Simulation summary

NbTaN₂ (No. 174), O_N center, substitution level 1/18
functional: MACE-MPA-0 (machine-learned potential)
substitution energy: -1.16 eV

InPd₂Sr₂ (No. 2), Hg_In center, substitution level 1/6
functional: DFT (r2SCAN)
substitution energy: 0.33 eV

Ge₃Si₃N₈ (No. 6), Se_N center (site 6 of 8), substitution level 1/16
functional: MACE-MPA-0 (machine-learned potential)
substitution energy: 3.51 eV

Ge₄SSe₃, I_S center in a sheet, substitution level 1/4
functional: DFT (PBE)
remark: doubtful: it includes the strain energy of another functional's geometry
substitution energy: 0.99 eV

AlIn₅As₆ (No. 1), P_As center (site 4 of 6), substitution level 1/12
functional: DFT (PBE)
substitution energy: -0.01 eV

Ge₂TiSnO₆ (No. 160), Hf_Ti center, substitution level 1/4
functional: SevenNet-l3i5 (machine-learned potential)
substitution energy: -1.62 eV

NiPdCoSi₆ (No. 156), Ru_Ni center, substitution level 1/4
functional: SevenNet-0 (machine-learned potential)
substitution energy: -0.25 eV

AlTaHfC (No. 164), N_C center (next to 6 Ta), substitution level 1/8
functional: DFT (r2SCAN)
remark: doubtful
substitution energy: -0.50 eV

1T-HfS₂ (No. 164), Cl_S center, substitution level 1/18
functional: vdW-DF2
remark: doubtful: it includes the strain energy of another functional's geometry
substitution energy: -0.01 eV

AlScN₂ (No. 166), C_N center, substitution level 1/14
functional: DFT (r2SCAN)
remark: doubtful: it includes the strain energy of another functional's geometry
substitution energy: 4.34 eV

NiCaH₃ (No. 166), Mg_Ca center, substitution level 1/7
functional: SevenNet-l3i5 (machine-learned potential)
substitution energy: 1.41 eV

GaIn₄As₂Sb₃ (No. 8), Pb_In center (site 3 of 4), substitution level 1/12
functional: DFT-LDA
remark: doubtful: it includes the strain energy of another functional's geometry
substitution energy: 0.81 eV